Simulation summary

| formula | space group | system | theory | mean κ_lat (T = 300 K) [W/(m·K)] | lattice thermal conductivity κ⊥ (normal to c) at room temperature [W/(m·K)] | κph ∥ c at room temperature [W/(m·K)] | average lattice thermal conductivity of the isotopically pure crystal at room temperature [W/(m·K)] |
|---|---|---|---|---|---|---|---|
| Mg2CaAsP | P3m1 | 3/3 superlattice | PET-MAD-S 1.6 (machine-learned potential) | 4.692 | 5.622 | 2.832 | 4.749 |